{"compound": "LaCa5Sr4", "space_group": "P4/mmm", "method": "r²SCAN", "electric field gradient V_zz at La [×10²¹ V/m²]": 2.50, "η_Q(La)": 0.00, "absolute value of the nuclear quadrupole coupling constant of lanthanum [MHz]": 12.4, "highest ν_NQR(La) [MHz]": 2.67}
{"compound": "Cr8O21", "space_group": "P-1", "method": "HSE", "calculated band-gap energy [eV]": 2.60}
{"compound": "InZnAu4Mg2", "space_group": "R-3m", "method": "r²SCAN", "σ_abs/V for a small spherical nanoparticle in water at λ = 400–700 nm [μm²/μm³]": 8.4, "σ_abs/V for a small spherical nanoparticle in water at λ = 700–1350 nm [μm²/μm³]": 2.7}
{"compound": "hexagonal dinickel silicide", "method": "r²SCAN", "σ_abs/V for a small spherical nanoparticle in water at λ = 400–700 nm [μm²/μm³]": 22, "σ_abs/V for a small spherical nanoparticle in water at λ = 700–1350 nm [μm²/μm³]": 6.5}